ωB97M-V/C-PCM//B3LYP-D4 predicts that the cleavage of the Zr–O bond by HF in water for the Zr(OH)3-OZr(OH)3 cluster model of ZrO2 (6 additional explicit waters, etchant concentration 1 mol L⁻¹, via initial coordination of the entering ligand to the metal, not the lowest route located) (remark: this method missed its lab check; the vibrations don't confirm a saddle; the metal has fewer neighbors than in many solids, so may react far more easily than its film; the metal may hold too few waters; ωB97M-V's barriers on metals are below measured ones; forms with a further bridge, which can be much lower, were left out) has a Gibbs energy barrier at 25 °C (largest rise from the reactants or any minimum reached first) of 66.6 kJ/mol.

r²SCAN+rVV10 predicts that the reaction O-H* + O-ZrCl3* → (O)2ZrCl2* + HCl (later ligand exchange; following O-H* + ZrCl4 → O-ZrCl3* + HCl; the grafted Zr is bonded to one O and two OH of the surface) on hydroxylated hexagonal La2O3(0001), with 10.0 OH per nm² (1.20 nm² cell) (remark: not checked against measurements) has a reaction energy (to the separated products, at the best site found) of 1.84 eV.

RPBE//rev-vdW-DF2 predicts that the surface reaction Ru(CO)4_ads → Ru(CO)3_ads + CO_ads on Ru(0001) with a H precoverage of 9.8 × 10¹⁴ atoms/cm² (in-plane cell area 1.02 nm²) (remark: the clean surface's value is doubtful) has an energy of the transition state less that on the clean surface, both relative to the gas of 0.55 eV.

r²SCAN gives palladium diffusion by exchange with a vacancy in cubic intermetallic RhAl (space group Pm-3m) (on the Al sublattice, in a pair with one Al vacancy) a Bader charge of Pd (in the lowest state) of -0.39 e, a magnetic moment of Pd (in the lowest state) of 0 μB, a relaxation volume (in the lowest state) of -3.0 Å³, a shortest Pd-Rh distance (in the lowest state) of 2.66 Å and a shortest Pd-Al distance (in the lowest state) of 2.90 Å.

LAK on r²SCAN geometries gives an In atom (bonded to 6 O at 2.08 to 2.34 Å) in amorphous InGaZnO_x (In/Ga/Zn molar ratio 10/1/1) (melt-quench model no. 6, without defects) (remark: such values missed their lab check, which had only other elements; a learned potential made the glass) a quadrupole coupling C_Q of ¹¹⁵In of -218 MHz.

HSE06 predicts that a nickel substitutional on titanium (NiTi) in tetragonal O3SrTi (charge -1, spin 1/2, about C1 symmetry, nucleus: Ti with 6 O at 1.84 to 2.04 Å, 3.88 Å from the atom with the most spin, mean of 2 alike) (remark: hardly checked against measurements for such a metal; some of the distortion may be the host's own) has a principal ⁴⁷Ti hyperfine value (smallest in size) of -5.90 MHz, a principal ⁴⁷Ti hyperfine value (middle in size) of -5.95 MHz, a principal ⁴⁷Ti hyperfine value (largest in size) of -8.76 MHz and a core-polarization part of the isotropic ⁴⁷Ti hyperfine coupling of 0.90 MHz.

r²SCAN gives Ru substituting for Si at the Σ5 (310)[001] symmetric tilt grain boundary in fluorite CoSi2 (one solute atom per 0.89 nm²) (remark: not checked against measurements; the host has moments that may be an artifact; the fracture surfaces are metastable) a Rice-Wang change in the work of separation per solute atom (negative if embrittling) (solute at its most stable site on either fracture surface) of -1.02 eV, a change in the work of separation per area (solute at its most stable site on either fracture surface) of -0.18 J/m² and a free-surface segregation energy from a substitutional site in bulk CoSi2 (negative if bound) (solute at its most stable site on either fracture surface) of -2.31 eV.

r²SCAN molecular dynamics gives the S primary knock-on atom (PKA) in molybdenum sulfide MoS2 (2H polytype, bonded to 3 Mo, 150-atom supercell at 0 K, r2SCAN+rVV10 lattice, recoil along [0.7 0.3 -1 0.48], 31° off a bond direction, passing 0.8 Å from the S atom 4.4 Å ahead) (remark: not checked against measurements) an energy stored in the relaxed damage (after a recoil of 51.4 eV) of 6.17 eV.

r²SCAN gives an O atom (bonded to 3 In and 1 Zn; to 4 In without the defect; 3.33 Å from the defect) at an O vacancy holding one H (charge -1; as H on metal; the missing O was bonded to 3 In; nearest metals In at 1.9 Å, In at 2.0 Å, In at 2.7 Å, Zn at 3.0 Å and Zn at 3.1 Å) in a-In-Zn-O (cation ratio In:Zn = 2:1) (remark: not checked against measurements; a learned potential made the glass; it may ionize in a larger cell; metals trap two of the electrons, and in HSE06 such forms are almost never as stable as charge +1; without the cell's charged background, about 0.2 eV higher per unit of positive charge; with the core hole its sign may differ) an initial-state O 1s binding-energy shift (relative to its element's mean in the defect-free film) of -0.36 eV and an initial-state O 1s binding-energy shift (relative to the same atom without the defect) of -0.27 eV.

PBEsol predicts that rhenium at the coincidence-lattice interface of copper (111) with the tantalum-terminated (0001) face of WC-type TaN (A = 0.66 nm² per solute, coincidence lattice of 4:3 surface meshes, azimuthal rotation 30°, TaN strained by -0.6% and -0.6%) (remark: the same calculation in r2SCAN missed its lab check; an idealized interface, with no sites tried inside the TaN; the conductor would break within itself first) has a Rice-Wang change in the work of separation per solute atom (negative if embrittling) (solute on the TaN fracture surface) of 0.82 eV.

r²SCAN+rVV10 on rescaled r²SCAN geometries predicts that C at a vacancy trap on the Si sublattice of hexagonal titanium silicide Ti5Si3 (space group P63/mcm) (C coordinated by 6 Ti, vacancy formation energy included, C from CH4 releasing H2, removed Si referenced to elemental Si) (remark: not checked against measurements) has a solution energy (without zero-point energy) of 3.08 eV and a solution energy (with zero-point energy from r2SCAN) of 2.51 eV.

r²SCAN gives a vacancy–gallium defect pair (VZn–GaZn) in monoclinic indium gallium zinc oxide InGaZnO4 (space group P2/m) (ordered cation arrangement, net magnetization 1 μB (q = 0), 0 μB (q = -1)) (remark: one charge is never the lowest (negative U); from an extrapolated curve; such values missed their lab check) a relaxation energy (charge 0, from the geometry of charge -1) of 0.34 eV and a Huang Rhys factor (charge 0, from the geometry of charge -1) of 7.5.

r²SCAN+rVV10 with HSE06 band edges predicts that the palladium interstitial (Pd_i) in CdI2-type HfS2 (remark: a lower state may be missing; a charge may not be stable) has a zero phonon line (electron capture at charge +1) of 1.11 eV, a relaxation energy (electron capture at charge +1) of 0.56 eV and an emission width at 300 K (electron capture at charge +1) of 0.41 eV.

HSE06 predicts that a potassium–carbon defect pair (K_i–C_Si) in alpha-quartz O2Si (space group P3221) (most stable configuration of each charge state) (remark: the supercell may bias an open shell's anisotropy; not checked against measurements) has a slope of the formation energy with tensile biaxial strain in the (001) plane (charge 0) of -146 meV/%, a slope of the formation energy with tensile strain under uniaxial stress along [100] (charge 0, minimum over orientations) of -78 meV/% and a slope of the formation energy with tensile strain under uniaxial stress along [100] (charge 0, maximum over orientations) of -57 meV/%.

r²SCAN + one-dimensional multiphonon theory with HSE06 coupling predicts that a lead substitutional on zinc (PbZn) in zinc oxide ZnO (total magnetic moment 1 μB for q = +1 and 0 μB for q = 0) (remark: other routes probably dominate; depends on where the coupling is taken; such values missed their lab check badly, and real capture can be far faster) has a direct multiphonon capture cross-section at 300 K (hole capture at charge 0) of 1.4e-17 cm².

HSE06 gives an yttrium substitutional on cadmium (YCd) in cadmium telluride CdTe (most stable configuration of each charge state) (remark: not checked against measurements) an isotropic principal value of the elastic dipole (positive if it expands the crystal) (charge +1, Fermi level at the valence band top) of 4.8 eV.

PBEsol predicts that CaTiO3 perovskite (2 Nd_Ca + 1 Ca vacancy per 8 f.u.) (lowest-energy arrangement found, fully relaxed cell, space group Pmm2, pseudocubic a ≤ b ≤ c) (remark: not checked against measurements; the perovskite cell's tilts and polarity may come from its cation order; the cell is polar, so this may be a frozen ferroelectric's response; includes local shifts around the defects) has an ionic polarization from formal charges of 28.3 μC/cm².

HISS gives Al_Ga point defect close to the interface of amorphous Al2O3 on amorphous InGaZnO4 (a-InGaZnO4 side of interface 1, d = 2.2 Å) (remark: one site in one model; a metastable level in HSE06; includes a wider rearrangement of the stack; involves a charge at which the stack's own anions bond to each other; the same calculation in HSE06 missed its lab check) a transition level above valence band of amorphous InGaZnO4 (+2/+1) of 2.42 eV.

PBEsol gives Pca2₁ ZrO2 with 6.25% Tm on cation sites, compensated by vacancies on 1.56% of O sites (at zero stress, single quasirandom Zr30Tm2O63 supercell without domain walls, tensor axes: 1 long axis, 3 along P (P = 0 in fluorite)) (remark: not checked against measurements) a piezoelectric constant e33 of -1.36 C/m², a piezoelectric constant e31 of -1.14 C/m², a piezoelectric constant e32 of -1.63 C/m², a piezoelectric constant e15 of -0.18 C/m² and a piezoelectric constant e24 of 0.76 C/m².

DD-r²SCAN gives an osmium substitutional on tin (OsSn) in rutile O2Sn (most stable configuration of each charge state) (remark: the supercell may bias an open shell's anisotropy; not checked against measurements) a lowest principal value of the elastic dipole (positive if it expands the crystal) (charge 0) of -5.4 eV, a middle principal value of the elastic dipole (positive if it expands the crystal) (charge 0) of -4.8 eV and a highest principal value of the elastic dipole (positive if it expands the crystal) (charge 0) of -2.0 eV.

HSE06 on r²SCAN geometries predicts that substitutional Ni on the Ga site at the As-core 90° Shockley partial in cubic gallium arsenide GaAs (space group F-43m) (Burgers vector 1/6⟨112⟩, line along ⟨110⟩, glide plane (111), core structure: glide set, with the double-period reconstruction, one defect per 16.0 Å of line) (remark: not checked against measurements; includes the potential of a charged line, which depends on the cell) has a transition level above the bulk valence band (-1/-2, at the core) of 0.46 eV.

r²SCAN on HSE06 geometries gives Cl on O's site next to Mg on Al's site in alpha-Al2O3 (space group R-3c) (charge +1, spin 1/2, about C1 symmetry, nucleus: Mg with 4 O at 1.86 to 2.22 Å and 1 Cl at 2.32 Å, part of the defect, 2.62 Å from the atom with the most spin) (remark: this charge is never the stable one) a quadrupole coupling eQVzz/h of ²⁵Mg of 17.4 MHz and a net spin on the atom (in its Voronoi cell) of 0.001 electrons.

HSE06 gives the F_N substitution in amorphous HfO2 and amorphous SiO2 stacked between TiN(001) electrodes with 1.7 more O atoms per nm² (in the electrode's outer plane at interface 1 (with the amorphous HfO2), at a site bonded to 5 Ti, 8.6×10¹³ per cm²) (remark: one site in one model; not checked against measurements) a formation energy at the electrode's Fermi level (against F2 molecules and N2 molecules) of -1.80 eV.

HSE06 predicts that Hf0.25Zr0.75O2:Ti (Pca2₁, Ti on 6.25% of cation sites) (at zero stress, single quasirandom Zr23Hf7Ti2O64 supercell without domain walls, tensor axes: 1 long axis, 3 along P (P = 0 in fluorite)) (remark: not checked against measurements) has an elastic constant C44 of 86 GPa, an elastic constant C55 of 69 GPa and an elastic constant C66 of 115 GPa.

r²SCAN+rVV10//rev-vdW-DF2 gives IrCp(CO)2 adsorbed on Ir(111) precovered with 5.6 NH per nm² (in-plane cell area 1.61 nm²) (remark: the same calculation in rev-vdW-DF2 missed its lab check on clean surfaces; the layer rearranges into a lower form than its reference; the layer has a lower arrangement that the search missed; the search may have missed a lower arrangement of the layer) an adsorption energy (negative if bound) of -2.94 eV.

r²SCAN ΔSCF on r²SCAN+rVV10 geometries predicts that an I atom (in H2ISi; bonded to Si, and to Al of the surface) of reacted SiH2I2 (split into H2ISi (on Al and N) and I (on Al)) on bare AlN(10-10) surface (θ = 1.08 nm⁻²) (remark: not checked against measurements; other products may be lower) has a core-level I 3d5/2 binding-energy shift (relative to I bonded to Si in gaseous SiH2I2) of -1.33 eV, an initial-state part of the I 3d5/2 shift (relative to I bonded to Si in gaseous SiH2I2) of 0.10 eV and a final-state (screening) part of the I 3d5/2 shift (relative to I bonded to Si in gaseous SiH2I2) of -1.43 eV.

r²SCAN gives H interstitial in amorphous In-Y-O (In:Y = 5:1) (net charge -1, hydroxide with In–O = 2.25 and 2.62 Å, Y–O = 2.31 Å, shortest noncovalent H···O distance 2.72 Å) (remark: a learned potential made the glass; this method's wavenumbers just missed their lab check) a harmonic O-H stretch wavenumber of 3769 cm-1, a O-H bond length of 0.965 Å and a Bader charge of H of 0.57 e.

ωB97X-D3(BJ) predicts that the transition state of the gas-phase protolysis Ru(EtCp)(dmpd) + HI → Ru(dmpd)I + EtCpH (singlet path; EtCpH: 1-ethylcyclopentadiene, dmpd: 2,4-dimethylpentadienyl) (remark: a structure keeps a stray imaginary mode) has a magnitude of the imaginary frequency of 193 cm-1 and a total Hirshfeld charge on the first reactant's atoms of -0.04 e.

HSE06 on r²SCAN geometries gives an O atom (bonded to 3 In and 1 Zn; 2.70 Å from the defect) at an O vacancy holding one H (charge -1; as H on metal; the missing O was bonded to 4 In; nearest metals In at 1.7 Å, In at 1.8 Å, In at 2.2 Å, In at 2.4 Å and Zn at 3.2 Å) in amorphous InGaZnO_x (In/Ga/Zn molar ratio 5/1/3) (remark: such values missed their lab check; a learned potential made the glass; it may ionize in a larger cell; metals trap two of the electrons, and in HSE06 such forms are almost never as stable as charge +1; the sign means little, as η is near 1) a quadrupole coupling C_Q of ¹⁷O of -3.67 MHz.

RPBE//rev-vdW-DF2 gives SiH3SiH2SiH2 on Si-terminated TaSi2(10-12) with 11.8 preadsorbed Si atoms per nm² (in-plane cell area 1.53 nm²) (remark: the same calculation in rev-vdW-DF2 missed its lab check on clean surfaces) a formation energy (against SiH4(g) and H2(g)) of -0.14 eV.

r²SCAN with HSE06 band edges gives a fluorine substitutional on oxygen (FO) in alpha-NbO2 (16f site, 3-fold Nb coordination, ⟨d⟩ = 2.08 Å) (remark: a lower state may be missing; a further charge may be stable; this method missed its lab check) a highest stable charge of 1 e and a lowest stable charge of 0.00 e.

HSE06 gives a chlorine–aluminum defect pair (ClO–AlZr) in monoclinic O2Zr (space group P21/c) (charge -1, spin 1/2, on the O site with 3 Zr at a mean 2.09 Å, about C1 symmetry, nucleus: Zr with 6 O at 2.11 to 2.29 Å and 1 Cl at 2.52 Å, with the most spin) a net spin on the atom (in its Voronoi cell) of 0.357 electrons, a net s spin on the atom (in its PAW sphere) of 0.029 electrons, a net d spin on the atom (in its PAW sphere) of 0.263 electrons and a net f spin on the atom (in its PAW sphere) of 0.001 electrons.